Simulation summary

We ran r2SCAN+U on the strontium manganese oxide Sr3MnO5 (space group P4cc) (remark: the magnetic order is undecided) and found that its net magnetic moment is 0.33 μB/atom. When the lithium strontium phosphide LiSrP (space group P-6m2) is calculated with r2SCAN, the volume is 22.5 Å³/atom. We ran r2SCAN+rVV10 on Te2Se2O3 (space group P1) and found that its density is 5.17 g/cm³, its energy above competing phases is 30 meV/atom and its cohesive energy is 3.40 eV/atom. When the (111) surface plane of Mn-Hf-Al compound Mn2HfAl (space group Fm-3m) is calculated with r2SCAN, the surface energy is 1.97 J/m2. We ran r2SCAN on Mn5OsIrGa (space group Pmm2) and found that its magnetisation μ0M in r2SCAN is 0.39 T, its self-consistent anisotropy field in r2SCAN is 76.0 T, its self-consistent bound on the energy product in r2SCAN is 31 kJ/m³ and its self-consistent magnetic hardness κ in r2SCAN is 9.83. When Cu3NiO4 (space group P-1) is calculated with r2SCAN+U, the density is 6.63 g/cm³ and the energy above competing phases is 47 meV/atom. We ran r2SCAN+rVV10 on the platinum iridium bromide PtIrBr7 (space group P-1) and found that its volume is 27.0 Å³/atom. When the beryllium phosphide Be3P2 (space group P4_2/nmc) is calculated with r2SCAN, the net magnetic moment is 0.00 μB/atom. We ran r2SCAN on the lithium tantalum tungsten nitride LiTaWN4 (space group Pmn2_1) and found that its formation energy is -0.84 eV/atom. We ran derived from DFT (r2SCAN) on LiLu(NO3)4 (space group P1) and found that its band gap of the r2SCAN run from which G0W0 starts is 4.30 eV. When zinc blende GaAs (space group F-43m) is calculated with HSE06, the net magnetic moment is 0.00 μB/atom. We ran r2SCAN+rVV10 on Zr5GaBi2 (space group Pnma) and found that its density is 8.76 g/cm³, its energy above competing phases is 29 meV/atom and its states at Fermi level is 0.45 per eV per atom.